First-principles data

At the r2SCAN+rVV10 level, the etch step (*Ge)3GeBr + H2O(g) → (*Ge)3Ge(OH) + HBr(g) (H2O replacing Br) on Ge(111), with one Br on each top Ge atom (1.25 nm² cell) shows a germanium-oxygen distance in the transition-state geometry, for the bond that forms of 1.89 angstrom, a bromine-hydrogen distance in the transition-state geometry, for the bond that forms of 1.78 angstrom, an O-H separation at the saddle point (bond broken in the reaction) of 1.08 angstrom, a Ge-Br separation at the saddle point (bond broken in the reaction) of 3.31 angstrom and a minimum possible magnitude of the TS imaginary frequency of 34 cm⁻¹.